Simulation summary

1. bare Ru(0001), reaction Hf(NMe2)4 → C8H23HfN4* + H* (by C-H scission; Hf(NMe2)4 = tetrakis(dimethylamido)hafnium), 1.01 nm² cell: r2SCAN+rVV10 (remark: crowded by its periodic images) C–H separation at the saddle point for the bond that breaks 1.52 angstrom, lower bound on ν_imag of the transition state 969 cm⁻¹, zero-point energy difference between the transition state and the separated reactants -0.12 eV
2. bare molybdenum(110), reaction SiH3(NiPr2) → C6H16NSi* + H* (by C-H scission; SiH3(NiPr2) = (diisopropylamino)silane), 1.12 nm² surface unit cell: r2SCAN+rVV10 C–H separation at the saddle point for the bond that breaks 1.55 angstrom, lower bound on ν_imag of the transition state 1115 cm⁻¹